Computed values

We ran r²SCAN-D4/SMD//B3LYP-D4 on the wet-chemical oxidation of the Ge-H bond in a Ge(GeH3)(SiH3)2-H cluster representing SiGe by aqueous HO2⁻ (3 further explicit waters, etchant at 1 mol/L, one-step oxidation) (remark: this method missed its lab check; ωB97M-V's barriers for Ge and SiGe are far above those from measured etch rates) and found that its Gibbs energy barrier at 25 °C (largest rise from the reactants or any minimum reached first) is 74.3 kJ/mol and its log10 of the Eyring rate per bond in s⁻¹ (25 °C, 1 mol/L of etchant) is -0.2.
We ran r²SCAN-D4/SMD//B3LYP-D4 on the wet-etch step in which aqueous H3PO4 breaks the Sn-O bond of Sn(OH)3-OIn(OH)2(H2O) (cluster model of an IGZO- or ITO-type oxide of In, Ga, Zn or Sn) (3 further explicit waters, etchant at 1 mol/L, an alternative to the lowest path found, a path on which the metal first binds the new group) (remark: this method missed its lab check; the metal has fewer neighbors than in many solids, so may react far more easily than its film; the metal may hold too few waters; ωB97M-V's barriers on metals are below measured ones; forms with a further bridge, which can be much lower, were left out) and found that its Gibbs energy barrier at 25 °C (largest rise from the reactants or any minimum reached first) is 60.5 kJ/mol.
We ran r²SCAN-D4/SMD//B3LYP-D4 on Al-As bond breaking by OH⁻(aq) in AlAs modeled as an AlCl2(H2O)-AsH2 cluster (3 further explicit waters, etchant at 1 mol/L, an alternative to the lowest path found, hydrolysis) (remark: this method missed its lab check; the metal has fewer neighbors than in many solids, so may react far more easily than its film; the metal may hold too few waters; ωB97M-V's barriers on metals are below measured ones) and found that its Gibbs energy barrier at 25 °C (largest rise from the reactants or any minimum reached first) is 45.0 kJ/mol.
When HF2⁻ etching of the Si–As bond of SiF3–AsH2 in water, a cluster representation of arsenic-doped silicon (3 further explicit waters, etchant at 1 mol/L, an alternative to the lowest path found, associative path) is calculated with ωB97M-V/SMD//B3LYP-D4 (remark: this method missed its lab check; rough, as a constrained structure stands in for a saddle), the Gibbs energy barrier at 25 °C (largest rise from the reactants or any minimum reached first) is 32.2 kJ/mol.
We ran LC-ωPBE-D3(BJ)/SMD//B3LYP-D4 on the aqueous cleavage of the Si-N bond of SiF3-NHSi(CH3)3 (a cluster model of SiCN) by HF2⁻ (3 further explicit waters, etchant at 1 mol/L, associative path) (remark: this method missed its lab check; ωB97M-V's Si-N barriers are far below those from measured etch rates) and found that its Gibbs energy barrier at 25 °C (largest rise from the reactants or any minimum reached first) is 38.6 kJ/mol and its log10 of the Eyring rate per bond in s⁻¹ (25 °C, 1 mol/L of etchant) is 6.0.
We ran ωB97M-V/SMD//B3LYP-D4 on the Si–N scission of a water-solvated silicon nitride cluster (Si(NHSiH3)(NH2)2-NHSiH3) by H3PO4 in combination with the H3O⁺ cation (3 further explicit waters, etchant at 1 mol/L, its parts already together, associative path) (remark: this method missed its lab check; probably overstates the barrier, as another protonated group would leave first; ωB97M-V's Si-N barriers are far below those from measured etch rates) and found that its Gibbs energy barrier at 25 °C (largest rise from the reactants or any minimum reached first) is 37.8 kJ/mol and its log10 of the Eyring rate per bond in s⁻¹ (25 °C, 1 mol/L of preassociated etchant) is 6.2.
We ran PBE0-D3(BJ)/SMD//B3LYP-D4 on neutral aqueous hydrolysis of TaO(OH)2–OTaO(OH)2 (a cluster mimicking Ta2O5) at the Ta–O bond (no further explicit waters, etchant at 1 mol/L, hydrolysis) (remark: this method missed its lab check; the metal has fewer neighbors than in many solids, so may react far more easily than its film; the metal may hold too few waters; ωB97M-V's barriers on metals are below measured ones; forms with a further bridge, which can be much lower, were left out) and found that its Gibbs energy barrier at 25 °C (largest rise from the reactants or any minimum reached first) is 44.3 kJ/mol and its log10 of the Eyring rate per bond in s⁻¹ (25 °C, in pure water) is 5.0.
When the cleavage of the Ge-H bond of Ge(SiH3)3-H (a cluster model of SiGe) by OH⁻ with N(CH3)4⁺ in aqueous solution (3 further explicit waters, etchant at 1 mol/L, its parts already together, an alternative to the lowest path found, associative path) is calculated with ωB97M-V/C-PCM//B3LYP-D4 (remark: this method missed its lab check; rough, as a constrained structure stands in for a saddle; ωB97M-V's barriers for Ge and SiGe are far above those from measured etch rates), the Gibbs energy barrier at 25 °C (largest rise from the reactants or any minimum reached first) is 124.4 kJ/mol.
When Si-N bond breaking by H2F3⁻(aq) in SiCN modeled as a Si(CH3)(NH2)2-NHSiH3 cluster (3 further explicit waters, etchant at 1 mol/L, associative path) is calculated with ωB97M-V/C-PCM//B3LYP-D4 (remark: this method missed its lab check; probably overstates the barrier, as another protonated group would leave first; ωB97M-V's Si-N barriers are far below those from measured etch rates), the Gibbs energy barrier at 25 °C (largest rise from the reactants or any minimum reached first) is 40.5 kJ/mol and the log10 of the Eyring rate per bond in s⁻¹ (25 °C, 1 mol/L of etchant) is 5.7.
We ran ωB97M-V/C-PCM//B3LYP-D4 on Si–N bond cleavage by H2O, aided by H2PO4⁻(aq), in the Si(OH)3-NH2 cluster model of silicon nitride (3 further explicit waters, etchant at 1 mol/L, an alternative to the lowest path found, associative path) (remark: this method missed its lab check; ωB97M-V's Si-N barriers are far below those from measured etch rates) and found that its Gibbs energy barrier at 25 °C (largest rise from the reactants or any minimum reached first) is 40.4 kJ/mol.
When aqueous-phase scission of the silicon–nitrogen bond in Si(OH)3-N(CH3)SiH3 (a molecular model for SiCN) by HF (3 further explicit waters, etchant at 1 mol/L, associative path) is calculated with ωB97M-V/C-PCM//B3LYP-D4 (remark: this method missed its lab check; ωB97M-V's Si-N barriers are far below those from measured etch rates), the Gibbs energy barrier at 25 °C (largest rise from the reactants or any minimum reached first) is 38.1 kJ/mol and the log10 of the Eyring rate per bond in s⁻¹ (25 °C, 1 mol/L of etchant) is 6.1.
We ran r²SCAN-D4/SMD//B3LYP-D4 on the HO2⁻-mediated cleavage of the Si-N bond of the silicon nitride cluster model Si(NHSiH3)2(OH)-NHSiH3 in water, the O-O bond of HO2⁻ staying intact (3 further explicit waters, etchant at 1 mol/L, associative path) (remark: this method missed its lab check; ωB97M-V's Si-N barriers are far below those from measured etch rates) and found that its Gibbs energy barrier at 25 °C (largest rise from the reactants or any minimum reached first) is 47.0 kJ/mol and its log10 of the Eyring rate per bond in s⁻¹ (25 °C, 1 mol/L of etchant) is 4.6.